Task: estimate the HSE06 result for orthorhombic Na4AgAu3Te2Se2 (Fmm2, orthorhombic).
Answer: theoretical band gap 0.31 eV

Q: What does PBE give for O_N (site 1 of 3) in monoclinic HfZr4N5 (C2/m, monoclinic) (1 out of 15)?
A: The density of states within about 0.4 eV of the Fermi level is 0.327 states/eV per atom.

Q: What does GFN1-xTB (tight binding) give for cubic Si4Ge3C (P-43m, cubic)?
A: The density of states within about 0.4 eV of the Fermi level is 0.168 states/eV per atom, the highest zone-centre vibration of the computed cell is 428.5 cm⁻¹ and the energy of mixing from SiGe and SiC in the F-43m structure is 138.2 meV/atom.

Task: estimate the r2SCAN+SOC result for TaNbC2 (R-3m).
Answer: density of states within about 0.4 eV of the Fermi level 0.329 states/eV per atom

Q: What does GFN1-xTB (tight binding) give for Al_Pt in trigonal ZrPtSe4 (P-3m1, trigonal) (1 out of 4) (remark: doubtful: it relaxed to a cell whose proportions differ from the given one's by over 8%)?
A: The density of states within about 0.4 eV of the Fermi level is 0.609 states/eV per atom.

Q: What does PBE give for the (0 0 1) surface plane of orthorhombic TiSe (Pnma, orthorhombic) (d_slab = 15.7 Å)?
A: The density of states within about 0.2 eV of the Fermi level is 0.924 states/eV per atom.

Q: What does PBEsol give for the (11-20) surface plane of trigonal Al2PSb (P3m1, trigonal) (d_slab = 6.1 Å)?
A: The mean distance to the nearest neighbour is 2.418 Å, the distance between the film's outermost nuclei is 4.904 Å and the shortest distance between two atoms is 2.317 Å.

Q: What does MACE-MPA-0+D3(BJ) (machine-learned potential) give for Al_As^0 (next to 1 Al and 3 B) in trigonal BAl3P2As2 (P3m1, trigonal) (supercell size: 32 atoms, reference: pure elements)?
A: The formation energy is 0.70 eV.

Q: What does PBE give for monoclinic In3Al2PAs4 (Cm, monoclinic)?
A: The mean electron effective mass is 0.04 electron masses.

Q: What does PBE+D3(BJ) give for a sheet of γ-ZnCl2 (layer count 1)?
A: The cleavage energy is 0.19 J/m².

Task: estimate the PBE result for the (1 1 0) surface plane of cubic AlN (F-43m, cubic) (d_slab = 9.3 Å).
Answer: mean distance to the nearest neighbour 1.857 Å, distance between the film's outermost nuclei 7.765 Å and shortest distance between two atoms 1.796 Å

Q: What does LDA give for orthorhombic LaScAl2O6 (Imm2, orthorhombic) (remark: doubtful: it includes the strain energy of another functional's geometry)?
A: The formation energy is -3.67 eV per atom.

Q: What does PET-OMat-S+D3(BJ) (machine-learned potential) give for trigonal In3PAs2 (P3m1, trigonal)?
A: The formation energy is -0.17 eV per atom.

Q: What does PBEsol+D3(BJ) give for a sheet of Sn3TeSe5 (remark: doubtful)?
A: The electron affinity is 5.22 eV.

Q: What does LDA give for Bi_Mo (site 1 of 2) in hexagonal MoN (P6_3/mmc, hexagonal) (1 out of 16)?
A: The substitution energy is 6.72 eV.

Task: estimate the PBE result for the (1 0 0) surface plane of tetragonal LaPt2Si2 (P4/nmm, tetragonal) (d_slab = 4.3 Å).
Answer: density of states within about 0.2 eV of the Fermi level 0.721 states/eV per atom

Q: What does PBEsol give for S substituting for N in NaLiAsPN4 (I-4) (1 in 16)?
A: The lattice constant c is 7.206 Å, the mean distance from the doped site to its 2 nearest neighbours is 2.158 Å and the change in volume per atom is 4.587 %.

Task: estimate the PBEsol result for the (110) surface of BeZnO2 (I-42d) (9.0 Å film).
Answer: ionization potential 6.39 eV

Task: estimate the vdW-DF-cx result for the (1 0 1) surface plane of tetragonal Na2Au (I4/mcm, tetragonal) (d_slab = 6.5 Å).
Answer: work function 2.18 eV

Q: What does PBEsol give for V_Al^0 (next to 2 Co, 4 Ir and 2 Ni) in orthorhombic IrCo2NiAl4 (Pmm2, orthorhombic) (supercell size: 32 atoms, reference: pure elements)?
A: The formation energy is 2.59 eV.

Q: What does PBE give for monoclinic MgTiO3 (C2/m, monoclinic)?
A: The shortest distance between two atoms is 1.770 Å.

Q: What does PBE give for the (1 1 0) surface plane of orthorhombic Fe2PtNi (Pmmm, orthorhombic) (d_slab = 6.4 Å)?
A: The work function is 4.95 eV.

Q: What does PBE give for the (1 0 0) surface plane of monoclinic Ti2Mo3 (C2/m, monoclinic) (d_slab = 12.7 Å) (remark: doubtful: it includes the strain energy of another functional's geometry)?
A: The surface energy is 2.30 J/m².

Task: estimate the r2SCAN result for V_As^0 (site 3 of 4) in monoclinic In5PAs4 (Cm, monoclinic) (30-site supercell) (remark: doubtful).
Answer: net spin moment of the cell 0.110 μB and largest spin moment on one atom 0.016 μB